Calculated properties

According to DFT (PBEsol), Cu7Zn [P2/m] (-3% uniaxial strain along [100]) has a largest Zn–ligand distance in the first coordination shell of 2.593 Å and an average lateral strain of 1.210 %. According to DFT (PBEsol), MgZn7O8 [Pm] has a calculated direct band gap of 0.866 eV. At the DFT (PBEsol) level, NaAuRe₂O₈ [I-4, No. 82] shows a volume per atom of 13.7 A^3/atom. According to CHGNet 0.3.0 (machine-learned potential), CoNiSi₄ [P4/mmm, No. 123] ((001) biaxial strain, ε = -1.5%) has an energy relative to the unstrained structure of 2.194 meV atom⁻¹ and an avg. in-plane stress (+ = tension) of -1.732 GPa.